Computed values

Crystal, Symmetry, Case, Method, Remark, Result
CaPt5 intermetallic, #191, "(10-10) surface orientation, [0001] transport direction, no grain boundaries, purely diffuse surface scattering", r2SCAN + a Boltzmann size-effect model, not checked against measurements; its bulk resistivity comes from a calculation that missed its lab check, thin-film resistivity at 295 K and 5 nm thickness 17.2 micro-ohm cm; thin-film resistivity at 295 K and 10 nm thickness 15.5 micro-ohm cm; thin-film resistivity at 295 K and 20 nm thickness 14.5 micro-ohm cm
MgCuSn, F-43m, "(111) top surface, current in that plane and perpendicular to [10-1], single crystal with fully diffuse surfaces", r2SCAN + a Boltzmann size-effect model, not checked against measurements; its bulk resistivity comes from a calculation that missed its lab check, thin-film resistivity at 295 K and 5 nm thickness 16.9 micro-ohm cm; thin-film resistivity at 295 K and 10 nm thickness 11.4 micro-ohm cm; thin-film resistivity at 295 K and 20 nm thickness 8.51 micro-ohm cm
ZrSi2, Cmcm, "(011) top surface, current along [100], single crystal with fully diffuse surfaces", r2SCAN + a Boltzmann size-effect model, not checked against measurements; its bulk resistivity comes from a calculation that missed its lab check, thin-film resistivity at 295 K and 5 nm thickness 42.6 micro-ohm cm; thin-film resistivity at 295 K and 10 nm thickness 29.4 micro-ohm cm; thin-film resistivity at 295 K and 20 nm thickness 21.9 micro-ohm cm
Al2Y, Fd-3m, "(110) top surface, current in that plane and perpendicular to [1-10], single crystal with fully diffuse surfaces", r2SCAN + a Boltzmann size-effect model, not checked against measurements; its bulk resistivity comes from a calculation that missed its lab check, thin-film resistivity at 295 K and 5 nm thickness 47.9 micro-ohm cm; thin-film resistivity at 295 K and 10 nm thickness 38.2 micro-ohm cm; thin-film resistivity at 295 K and 20 nm thickness 32.9 micro-ohm cm
tantalum heminitride (Ta2N), #164, "orientation-averaged, single crystal, diffuse surface scattering (p = 0)", r2SCAN + SOC + a Boltzmann size-effect model, not checked against measurements; its bulk resistivity comes from a calculation that missed its lab check, thin-film resistivity at 295 K and 5 nm thickness 31.7 micro-ohm cm; thin-film resistivity at 295 K and 10 nm thickness 26.0 micro-ohm cm; thin-film resistivity at 295 K and 20 nm thickness 23.2 micro-ohm cm; thin-film resistivity at 295 K and 50 nm thickness 21.7 micro-ohm cm
CaNi2Si2, I4/mmm, "averaged over orientations, single crystal with fully diffuse surfaces", RPBE + a Boltzmann size-effect model, not checked against measurements; its bulk resistivity comes from a calculation that missed its lab check, thin-film resistivity at 295 K and 5 nm thickness 23.3 micro-ohm cm; thin-film resistivity at 295 K and 10 nm thickness 18.5 micro-ohm cm; thin-film resistivity at 295 K and 20 nm thickness 16.1 micro-ohm cm; thin-film resistivity at 295 K and 50 nm thickness 14.6 micro-ohm cm
delta-Ni2Al3, P-3m1, "(10-11) top surface, current in that plane and perpendicular to [-12-10], single crystal with fully diffuse surfaces", r2SCAN + a Boltzmann size-effect model, not checked against measurements; its bulk resistivity comes from a calculation that missed its lab check, thin-film resistivity at 295 K and 5 nm thickness 27.2 micro-ohm cm; thin-film resistivity at 295 K and 10 nm thickness 17.2 micro-ohm cm; thin-film resistivity at 295 K and 20 nm thickness 11.7 micro-ohm cm
Rh2P, Fm-3m, "(001) top surface, current in that plane and perpendicular to [110], single crystal with fully diffuse surfaces", r2SCAN + a Boltzmann size-effect model, not checked against measurements; its bulk resistivity comes from a calculation that missed its lab check, thin-film resistivity at 295 K and 5 nm thickness 13.6 micro-ohm cm; thin-film resistivity at 295 K and 10 nm thickness 8.96 micro-ohm cm; thin-film resistivity at 295 K and 20 nm thickness 6.41 micro-ohm cm
lutetium nickel germanide (LuNi2Ge2), #139, "(001) single crystal, in-plane transport perpendicular to [100], fully diffuse surface scattering (p = 0)", r2SCAN + a Boltzmann size-effect model, not checked against measurements; its bulk resistivity comes from a calculation that missed its lab check, thin-film resistivity at 295 K and 5 nm thickness 44.9 micro-ohm cm; thin-film resistivity at 295 K and 10 nm thickness 38.1 micro-ohm cm; thin-film resistivity at 295 K and 20 nm thickness 34.2 micro-ohm cm
molybdenum monophosphide (MoP), #187, "(10-10) single crystal, in-plane transport perpendicular to [0001], fully diffuse surface scattering (p = 0)", r2SCAN + a Boltzmann size-effect model, not checked against measurements; its bulk resistivity comes from a calculation that missed its lab check, thin-film resistivity at 295 K and 5 nm thickness 23.0 micro-ohm cm; thin-film resistivity at 295 K and 10 nm thickness 18.0 micro-ohm cm; thin-film resistivity at 295 K and 20 nm thickness 15.2 micro-ohm cm
C49 titanium disilicide, #63, "(001) surface orientation, [100] transport direction, no grain boundaries, purely diffuse surface scattering", r2SCAN + a Boltzmann size-effect model, not checked against measurements; its bulk resistivity comes from a calculation that missed its lab check, thin-film resistivity at 295 K and 5 nm thickness 30.9 micro-ohm cm; thin-film resistivity at 295 K and 10 nm thickness 23.1 micro-ohm cm; thin-film resistivity at 295 K and 20 nm thickness 18.5 micro-ohm cm
epsilon-InNi, #191, "(0001) surface orientation, [11-20] transport direction, no grain boundaries, purely diffuse surface scattering", r2SCAN + a Boltzmann size-effect model, not checked against measurements; its bulk resistivity comes from a calculation that missed its lab check, thin-film resistivity at 295 K and 5 nm thickness 71.3 micro-ohm cm; thin-film resistivity at 295 K and 10 nm thickness 52.0 micro-ohm cm; thin-film resistivity at 295 K and 20 nm thickness 39.4 micro-ohm cm